DFT results

| Compound | Case | Method | Remark | Reaction energy from the separated reactants to the adsorbed products [eV] | Overall reaction energy, separated reactants to separated products [eV] | Desorption energy E<sub>des</sub> of the gas-phase product [eV] |
|---|---|---|---|---|---|---|
| pristine amorphous HfO<sub>2</sub> | reaction Ru(dmbd)(CO)3 → Ru(dmbd)(CO)2* + CO (Ru(dmbd)(CO)3 = tricarbonyl(2,3-dimethylbutadiene)ruthenium), cell footprint 1.19 nm² | optB88-vdW//r2SCAN+rVV10 | not checked against measurements; one patch of a glass that a learned potential made | -0.31 | -0.23 | 0.09 |